Computed values

At the CCSD(T)//ωB97X-D3(BJ) level, the gas-phase ion-pair formation e⁻ + MgCl(OiPr) → Mg(OiPr)⁺ (rearranged) + Cl⁻ + e⁻ (remark: not checked against measurements) shows a thermodynamic energy threshold E_thr at 0 K of 8.38 eV.
At the LAK on r2SCAN geometries level, an O atom (bonded to 2 In; 3.74 Å from the defect) at an O vacancy holding one H (charge +1; as H on metal; the missing O was bonded to 3 In; nearest metals In at 2.0 Å, In at 2.1 Å, In at 2.5 Å, Ga at 3.2 Å and In at 3.5 Å) in amorphous In-Ga oxide (In:Ga = 1:1) (remark: such values missed their lab check; a learned potential made the glass) shows a ¹⁷O quadrupolar coupling constant C_Q of 5.25 MHz.
According to LAK + Boltzmann transport with a constant mean free path, rhombohedral LiSnS2 (space group R-3m) (relaxed using the r2SCAN functional) (remark: the same calculation in r2SCAN missed its lab check; the lattice has imaginary phonons at 295 K in one or more functionals; the mean Hall coefficient's sign depends on the scattering that is assumed) has a 295 K ordinary Hall coeff. (low field, B along a, − for electrons, + for holes) of 1.84 ×10⁻¹⁰ m³/C, an ordinary part of the weak-field Hall coefficient at 295 K for H//c (RH < 0 if electron-like) of -2.82 ×10⁻¹⁰ m³/C and an ordinary Hall effect (OHE) coefficient averaged over orientations at 295 K (weak field, negative for electrons) of 0.290 ×10⁻¹⁰ m³/C.
At the r2SCAN-D4/SMD//B3LYP-D4 with no outer waters and a literature proton hydration energy level, the reaction [CeF4(H2O)2]⁻(aq) ⇌ [CeF4(OH)(H2O)]²⁻(aq) + H⁺(aq) (remark: the same calculation in ωB97M-V/SMD missed its lab check; the method's mean absolute error on like measurements is 4.0 log units; Ce's f orbital was held fixed, which can move it by several kJ/mol) shows a −log Ka at 25 °C of 16.6.
At the PBEsol level, AlN (wurtzite), Mg content 4.17% and V content 2.08% of cation sites (fully relaxed, single Al45Mg2VN48 SQS) (remark: the same calculation in r2SCAN+rVV10 missed its lab check) shows a thickness-mode electromechanical coupling coefficient kt² of 8.0 %.
At the r2SCAN+rVV10 level, an unsupported (-201) thin film of β-phase (C2/m) Ga2O3 with a thickness of 6 cation layers (Miller indices referred to a 12.2 × 3.0 × 5.8 Å cell, 2×1 surface cell, 4 HF adsorbed per 45 Å² cell on each surface) (remark: not checked against measurements) shows a ⟨d_bond⟩ in cation layer 1 from the surface (both faces averaged) of 1.965 Å, a ⟨d_bond⟩ in cation layer 2 from the surface (both faces averaged) of 1.921 Å and a ⟨d_bond⟩ in cation layer 3 from the surface (both faces averaged) of 1.932 Å.
According to HSE06, the point defect Ag_Si in low quartz (SiO2) has a ZPL position for hole capture by a center of charge -2 of 4.37 eV, a reorganization energy for hole capture by the q = -2 defect of 0.95 eV, a mean phonon energy ħω for hole capture at q = -2 of 92 meV, a lower limit on the Huang–Rhys factor for hole capture by a center of charge -2 of 10.4, a classical nonradiative hole-trapping barrier (defect charge -2 before capture) of 3.05 eV and a peak photon energy emitted if hole capture by the -2 charge state is radiative of 3.41 eV.
At the r2SCAN+rVV10 level, the reaction HfCl4 → HfCl3* + Cl* at a full inhibitor layer of benzenethiol (bound by PhSH → C6H5* + S* + ½ H2; 2.0 per nm²), less one molecule per cell, on clean (110) surface of tungsten (in-plane cell area 1.48 nm²) shows a qB(reacting W, TS) from Bader charge analysis of 0.05 e, a qB(reacting Hf, TS) from Bader charge analysis of 2.04 e and a qB(reacting Cl, TS) from Bader charge analysis of -0.62 e.
At the ωB97M-V//ωB97X-D3(BJ) level, the gas-phase dissociative ionization e⁻ + Sn(NEtMe)4 → Sn(NEtMe)3⁺ + NEtMe + 2 e⁻ (remark: not checked against measurements) shows a thermodynamic energy threshold E_thr at 0 K of 8.54 eV.
According to rev-vdW-DF2//r2SCAN+rVV10, the reaction HCl(g) → Cl(surface) + 1/2 H2(g) on bare Pt(110) following chlorine adsorption, 18.4 × 10¹⁴ cm⁻² Cl added (0.87 nm² slab cell) (remark: r2SCAN+rVV10 missed its lab check; a rebuilt layer, which a real surface needn't reach; its electronic state is in doubt; r2SCAN+rVV10's magnetism here may be an artefact) has a ΔEr averaged over coverage from 0 to this value of -0.23 eV.
According to PBEsol, wurtzite AlN containing 4.17 at.% boron relative to total cations (biaxially strained (-2%) (0001) film, single Al46B2N48 SQS, coherent polarization reversal through the layered hexagonal phase) (remark: not checked against measurements) has a polarization switching barrier of 542.1 meV per formula unit and a ΔE(reversed − initial), same dopant site occupancy of 0.0 meV per formula unit.
According to r2SCAN, vacancy-mediated migration of In in cubic Al3Sc (space group Pm-3m) (at an Al lattice site with a paired Al vacancy, rich limits bounded by the pure elements or by spontaneously forming vacancies, no competing compounds included) (remark: this method missed its lab check; diffusion in real samples may be far faster) has an Al-rich activation energy for diffusion via equilibrium vacancies of 2.47 eV and a Sc-rich activation energy for diffusion via equilibrium vacancies of 1.82 eV.
According to r2SCAN+rVV10, ferroelectric orthorhombic (Pca2_1) HfO2(111) sandwiched between short-circuited Ir(111) electrodes (single-domain slab with 6 cation planes, fcc iridium strained to fit it, atomically abrupt interfaces, polarization measured from the cubic fluorite structure) (remark: this method missed its lab check; includes any change in the interface's bonding) has a Φn(P away from electrode) − Φn(P toward electrode) of -0.14 eV, an electron barrier change ΔΦn upon switching, scaled to the thick-film limit (polarization away from the electrode minus toward it) of -0.13 eV and an effective screening length of the metal–ferroelectric interface of -0.018 Å.
According to r2SCAN on HSE06 geometries, the point defect C_O in monoclinic HfZrO4 (space group Pc) (polar orthorhombic phase, Hf and Zr in alternate (001) planes, charge +3, spin 1/2, on the O site with 2 Hf and 2 Zr at a mean 2.19 Å, about C1 symmetry, nucleus: Hf with 7 O at 2.03 to 2.25 Å, 3.2 Å from the atom with the most spin) (remark: the isotropic part lacks core polarization) has an isotropic hyperfine coupling constant of ¹⁷⁷Hf of 31.4 MHz and an axial part (A∥ − A_iso)/2 of the ¹⁷⁷Hf hyperfine tensor of 1.78 MHz.
According to r2SCAN+rVV10, O2 adsorbed on β-Si3N4(0001) with 6.0 F and 6.0 NH per nm² (coverage 0.67 per nm², intact) has a distortion energy of the surface on adsorption of 0.00 eV, an energy cost of distorting the adsorbate from its free geometry to its adsorbed geometry of 0.00 eV, an adsorbate-surface interaction energy relative to the deformed fragments of -0.17 eV, an E_ads,nl (nonlocal dispersion part of the adsorption energy) of -0.10 eV, a ΔE_ZPE on adsorption of 0.02 eV and a highest normal-mode wavenumber of the adsorbate in the harmonic approximation of 1620 1/cm.
According to transition-state theory on PBE0-D3(BJ), the gas-phase reaction Ti(NEtMe)4 + HF → TiF(NEtMe)3 + HNEtMe (remark: not checked against measurements; the reactants first form a complex; the barrier from the reactants' complex may be much higher) has a decadic logarithm of the rate per molecule (s⁻¹) at T = 200 °C with 100 Pa of the co-reactant of 5.9, a decadic logarithm of the rate per molecule (s⁻¹) at T = 300 °C with 100 Pa of the co-reactant of 5.2 and a decadic logarithm of the rate per molecule (s⁻¹) at T = 400 °C with 100 Pa of the co-reactant of 4.7.